- beta′-Mg9Si5, cobalt on the magnesium site (4-fold site), sublattice concentration 1/18: DFT-r2SCAN lattice constant a 7.071 Å, lattice constant c 12.13 Å, mean distance from the doped site to its 4 nearest neighbours 2.403 Å, change in volume per atom -3.148 %